Computed values

Within PBEsol, Fe2Co3 in #156 (-1% uniaxial strain parallel to [0001]) is found to have a highest spin magnetic moment among all atomic sites of 2.449 μ_B, a strain energy of 1.039 meV/atom and an applied uniaxial stress (σ > 0 for tension) of -3.075 GPa.
PdS2Br6 in #2 (using the PdS2Cl6 cell parameters) was studied in HSE06, where its calculated smallest direct gap equals 2.053 eV.
ScIrFeB2 in #119 was studied in LDA, where its magnetic moment per atom equals 0.34 Bohr magnetons per atom.
Na2ZnGeTe4 in #82 (using the Na2ZnSnTe4 cell parameters) was studied in PBEsol (remark: doubtful: it relaxed to a cell whose proportions differ from the given one's by over 8%), where its calculated band gap Eg equals 1.13 eV.
NaHCl2 in Pnnm (+4.5% uniaxial strain along [010]) was studied in HSE06, where its mean strain normal to the load axis equals -1.309 %.
Within PBEsol, Ca4SbSe2Cl in #139 (using the Ca4AsSe2Cl cell parameters) is found to have an elastic tensor component C33 of 102.7 GPa, an elastic tensor component C44 of 21.14 GPa, a Poisson's ratio (Hill) of 0.257, a speed of sound (longitudinal, polycrystalline) of 4.975 km/s, a transverse acoustic velocity vT in polycrystalline form of 2.846 km/s and a Debye temperature (elastic) of 320.7 K.
Within PBEsol, Mn3Co2PtNi2 in #42 ((001) plane strained biaxially by -2.4%) (remark: doubtful) is found to have a longest Pt bond length in the first coordination shell of 2.568 Å and a strain along the (001) plane normal of 2.228 %.
Within MEAM (force field), FeCo7 in #123 is found to have an energy relative to the Fm-3m phase of 1.59 meV/atom.
Within PET-MAD-S 1.6 (machine-learned potential), W4MoGe3 in #140 is found to have a V/N of 15.0 Å³ per atom.
InSnCrCl6 in #143 (strained +4.5% in shear between [1-100] and [11-20]) was studied in HSE06, where its calculated band gap Eg equals 2.73 eV.
Within AK13, Ti2Pt2InSb in #122 (remark: doubtful) is found to have an electron band mass of 0.73 mₑ.
BaPdCuGa in R3m was studied in LDA, where its DOS within ~0.2 eV of EF equals 0.646 states/eV per atom.
ordered RuCo4In2.5Ga0.5 in #139 was studied in PBEsol+SOC, where its DOS within ~0.4 eV of EF equals 0.983 states/eV per atom, its highest spin magnetic moment among all atomic sites equals 1.469 μ_B and its maximum absolute m_orb over all atomic sites equals 0.080 μ_B.
Ti2GaC in #160 was studied in PET-OMAD-S (machine-learned potential), where its min. optical phonon freq. at Γ (imag. as negative) equals 110.6 cm-1.
Within HSE06+D3(BJ), a sheet of Ga4TeSeS2 (remark: doubtful) is found to have a VBM depth below vacuum of 6.02 eV.
VMo2Mn6Si3 in C2/m was studied in rMS-RPBEl (remark: doubtful: it includes the strain energy of another functional's geometry), where its enthalpy of formation equals -0.28 eV/atom.